We ran PBEsol on Sc2PAs [P63/mmc] and found that its enthalpy of formation is -1.45 eV per atom.
We ran r²SCAN+D3(BJ) on Sr2CaCl6 [Immm] and found that its enthalpy of formation is -2.85 eV per atom.
When Sc5As4S [I4/mmm] is calculated with r2SCAN, the enthalpy of formation is -1.74 eV per atom.
When Ba3ZnTaNbO9 [P3m1] is calculated with LDA (remark: doubtful: it includes the strain energy of another functional's geometry), the enthalpy of formation is -3.25 eV per atom.
We ran MACE-MPA-0 (machine-learned potential) on MoCo2PtSi5 [Cm] and found that its enthalpy of formation is -0.35 eV per atom.
We ran PBEsol on Nb3SnO6 [P6322] and found that its enthalpy of formation is -2.31 eV per atom.
We ran LDA on CaWF6 [Fm-3m] (remark: doubtful: it includes the strain energy of another functional's geometry) and found that its enthalpy of formation is -3.05 eV per atom.
We ran r²SCAN+D3(BJ) on C4H10N4Se2 [P21/c] and found that its enthalpy of formation is -0.13 eV per atom.
We ran r²SCAN+D3(BJ) on Sc2GeAt2 [R-3m] and found that its enthalpy of formation is -1.26 eV per atom.
When BaAlTe2F [P4/mmm] is calculated with HSE06 (remark: doubtful: it includes the strain energy of another functional's geometry), the enthalpy of formation is -1.66 eV per atom.
We ran LDA on BaPdS3 [P63/mmc] (remark: doubtful: it includes the strain energy of another functional's geometry) and found that its enthalpy of formation is -1.06 eV per atom.
When Mn6Pd5Ni [Immm] is calculated with PET-OMat-S (machine-learned potential) (remark: not the ground state), the enthalpy of formation is -0.17 eV per atom.
We ran BLYP on K2PdNiH6 [P-3m1] (remark: doubtful: it includes the strain energy of another functional's geometry) and found that its enthalpy of formation is -0.20 eV per atom.
We ran optPBE-vdW on Sr2V2O5 [Pmmm] (remark: doubtful: it includes the strain energy of another functional's geometry) and found that its enthalpy of formation is -2.80 eV per atom.
When Ir3Rh3Pt2Al8 [C2/m] is calculated with LDA+SOC (remark: doubtful: it includes the strain energy of another functional's geometry), the enthalpy of formation is -0.98 eV per atom.
When AgInGeS4 [I-4] is calculated with PBEsol, the enthalpy of formation is -0.41 eV per atom.
We ran WC on AlYAu2 [Fm-3m] and found that its enthalpy of formation is -0.74 eV per atom.
We ran r2SCAN on FeTa2Ga2 [P4/mbm] and found that its enthalpy of formation is -0.12 eV per atom.
When MnNbS4 [P2/m] is calculated with SevenNet-0 (machine-learned potential) (remark: doubtful: it includes the strain energy of another functional's geometry), the enthalpy of formation is -0.69 eV per atom.
We ran SevenNet-0 (machine-learned potential) on RuPdNi2B2 [Fmm2] and found that its enthalpy of formation is -0.18 eV per atom.
When Rh3Sn4 [R-3m] is calculated with PBEsol, the enthalpy of formation is -0.38 eV per atom.
We ran PBEsol on Nb2Mo3 [R-3m] and found that its enthalpy of formation is -0.12 eV per atom.
When EuCu2Al [R-3m] is calculated with HSE06, the enthalpy of formation is -0.25 eV per atom.
We ran PET-MAD-S 1.6+D3(BJ) (machine-learned potential) on Rb2Li2ZrSe4 [C222] and found that its enthalpy of formation is -1.53 eV per atom.